First-principles data

1. Lu3Ag2Al (P-3m1): LAK (remark: doubtful: it includes the strain energy of another functional's geometry) ΔE_f -0.25 eV/atom
2. ordered Sn0.5Ge1.5C (#156): WC density of electronic states g(E) within roughly 0.2 eV on either side of the Fermi level 0.128 states/eV per atom
3. CS2 (#64), pressurized to 6 GPa: HSE06+D3 lowest zone-center optical phonon frequency (negative if imaginary) 72.55 cm-1
4. Zn4InGaO7 (P63/mmc), +2.4% biaxial strain in the (0001) plane: PBEsol (remark: without LO-TO splitting) highest Γ-point phonon frequency 608 cm-1